When Ag4AlZn2 in Cmmm is calculated with DFT-r2SCAN, the shortest Ag–Al distance is 2.70 Å and the shortest Ag–Zn distance is 2.71 Å.

When Hf15O32Si in P1 is calculated with DFT-r2SCAN, the shortest Si–O distance is 1.72 Å and the shortest Hf–O distance is 1.99 Å.

We ran DFT-r2SCAN on AlFe2Ni in Immm and found that its shortest Ni–Al distance is 2.45 Å and its closest Fe–Fe contact distance is 2.46 Å.

When C20H32Cl9In3P4 in P1 is calculated with r²SCAN+rVV10, the shortest C–H distance is 1.08 Å, the closest C–C contact distance is 1.39 Å, the shortest C–P distance is 1.81 Å and the shortest In–Cl distance is 2.37 Å.

We ran DFT-r2SCAN on AuInMg2S4 in I-42m and found that its shortest Mg–S distance is 2.45 Å, its shortest In–S distance is 2.47 Å and its shortest Au–S distance is 2.53 Å.

We ran r²SCAN+rVV10 on Cl6LiNaTe in P-31c and found that its shortest Li–Cl distance is 2.54 Å, its shortest Te–Cl distance is 2.55 Å and its shortest Na–Cl distance is 2.79 Å.

When PPd2Sr in Pnma is calculated with DFT-r2SCAN, the shortest Pd–P distance is 2.46 Å and the shortest Sr–Pd distance is 2.98 Å.

When TcBr4 in Pbca is calculated with r²SCAN+rVV10, the shortest Tc–Br distance is 2.40 Å.

We ran DFT-r2SCAN on Al6Ca4O16W in I-43m and found that its shortest Al–O distance is 1.74 Å, its shortest W–O distance is 1.77 Å and its shortest Ca–O distance is 2.28 Å.

We ran r²SCAN+rVV10 on Os3H2C8O8S2 in C2/c and found that its shortest C–O distance is 1.14 Å, its shortest Os–H distance is 1.75 Å, its shortest Os–C distance is 1.88 Å and its shortest Os–S distance is 2.43 Å.

When CrPSe3 in Pnma is calculated with r²SCAN+rVV10, the shortest P–Se distance is 2.31 Å and the shortest Cr–Se distance is 2.51 Å.

When B2Ru2Th in Fddd is calculated with DFT-r2SCAN, the shortest Ru–B distance is 2.08 Å and the shortest Th–B distance is 2.87 Å.

When Cr5Si2V in P-4m2 is calculated with DFT-r2SCAN, the closest Cr–Cr contact distance is 2.25 Å, the shortest V–Cr distance is 2.26 Å and the shortest Cr–Si distance is 2.52 Å.

When Ga7La2Pt12 in P-6 is calculated with DFT-r2SCAN, the shortest Pt–Ga distance is 2.46 Å and the shortest La–Pt distance is 3.18 Å.

When CePmO2Te in I4mm is calculated with DFT-r2SCAN, the shortest Pm–O distance is 2.33 Å, the shortest Ce–O distance is 2.34 Å and the shortest Pm–Te distance is 3.51 Å.

We ran DFT-r2SCAN on BaP3Zn3 in Pm-3n and found that its shortest Zn–P distance is 2.37 Å and its shortest Ba–Zn distance is 3.74 Å.

We ran DFT-r2SCAN on Au2SnTm2 in P42/mnm and found that its closest Au–Au contact distance is 2.82 Å, its shortest Tm–Au distance is 2.87 Å and its shortest Au–Sn distance is 3.06 Å.

When C6H22N2O6P2 in P21/c is calculated with r²SCAN+rVV10, the shortest H–O distance is 1.00 Å, the shortest H–N distance is 1.03 Å, the shortest C–H distance is 1.09 Å, the shortest H–P distance is 1.40 Å and the shortest P–O distance is 1.51 Å.

We ran DFT-r2SCAN on GdS6Y3 in P21/m and found that its shortest Y–S distance is 2.66 Å and its shortest Gd–S distance is 2.83 Å.

We ran DFT-r2SCAN on Pd15SbSn4 in P4/mmm and found that its shortest Pd–Sn distance is 2.80 Å, its closest Pd–Pd contact distance is 2.82 Å and its shortest Pd–Sb distance is 2.83 Å.

When C12H24MnN10O8 in P-1 is calculated with r²SCAN+rVV10, the shortest O–H distance is 0.98 Å, the shortest C–H distance is 1.08 Å, the closest N–N contact distance is 1.31 Å, the shortest C–N distance is 1.33 Å, the closest C–C contact distance is 1.39 Å and the shortest Mn–O distance is 2.13 Å.

We ran r²SCAN+U on CrGeIrO6 in P42nm and found that its shortest Ge–O distance is 1.90 Å, its shortest Cr–O distance is 1.94 Å and its shortest Ir–O distance is 1.94 Å.

We ran DFT-r2SCAN on Rh3Ga2S2 in R-3m and found that its shortest Rh–S distance is 2.27 Å, its shortest Ga–S distance is 2.62 Å and its shortest Rh–Ga distance is 2.65 Å.

When InK5Mo4O16 in C2/c is calculated with DFT-r2SCAN, the shortest Mo–O distance is 1.72 Å, the shortest In–O distance is 2.14 Å and the shortest K–O distance is 2.57 Å.

When LaRuGa in P4/nmm is calculated with DFT-r2SCAN, the shortest Ru–Ga distance is 2.56 Å and the shortest La–Ru distance is 2.99 Å.

We ran r²SCAN+rVV10 on Br7Ge2Rb3 in P21/c and found that its shortest Ge–Br distance is 2.52 Å and its shortest Rb–Br distance is 3.35 Å.

When BaPuF5 in P4/mmm is calculated with r²SCAN+U, the shortest Pu–F distance is 2.39 Å, the shortest Ba–F distance is 2.83 Å and the closest F–F contact distance is 2.83 Å.

When Np3O12Rb2Y in P-1 is calculated with r²SCAN+U, the shortest Np–O distance is 1.92 Å, the shortest Y–O distance is 2.24 Å and the shortest Rb–O distance is 3.06 Å.

We ran DFT-r2SCAN on Au2GaZn in P4/mmm and found that its shortest Au–Zn distance is 2.78 Å and its shortest Au–Ga distance is 2.81 Å.

We ran r²SCAN+U on Bi3LaMn4O12 in Pm and found that its shortest Mn–O distance is 1.92 Å, its shortest Bi–O distance is 2.30 Å and its shortest La–O distance is 2.43 Å.

When Ta3W5 in Im-3m is calculated with DFT-r2SCAN, the shortest Ta–W distance is 2.78 Å and the closest W–W contact distance is 2.78 Å.

When Ca2K3O6U in C2/m is calculated with r²SCAN+U, the shortest U–O distance is 2.18 Å, the shortest Ca–O distance is 2.39 Å and the shortest K–O distance is 2.72 Å.